Calculated properties

Formula & Space group & Case & Theory & Remark & Result \\
\hline
Ga5AlSb6 & Pmm2 & Pb substituting for Al, 1 in 4 & r2SCAN-L & doubtful: it includes the strain energy of another functional's geometry & substitution energy 1.22 eV \\
chalcopyrite GaCuTe2 & I-42d & point defect As_Cu, 1 of 8 replaced & r²SCAN & - & mean distance from the doped site to its 4 nearest neighbours 2.696 Å; change in volume per atom 2.218 % \\
ordered CsCl0.75Br0.25 & Pm-3m & point defect Br_Cl^×, cell size N_atoms = 32 & evGW@r2SCAN & - & calculated widest gap near the Fermi level 7.700 eV; calculated gap between filled and empty levels 7.700 eV \\
Au4Pd3Sc2 & C2/m & - & r²SCAN & - & shortest distance between two atoms 2.794 Å \\
Ga2AuPtLa & P4/nmm & - & HSE & - & calculated band gap 0.00 eV \\
NiPt3W & C2/c & (001) surface plane, 8.8 Å thick film & SevenNet-0 (machine-learned potential) & - & surface energy 1.61 J/m² \\
SnAuAs & C2 & (100) surface plane, 10.0 Å thick film & LAK & - & work function 4.90 eV \\
Mo3TiSe2Te6 & P3m1 & point defect Cl_Te (site 1 of 6), 1 of 18 replaced & rVV10 & - & substitution energy -0.21 eV \\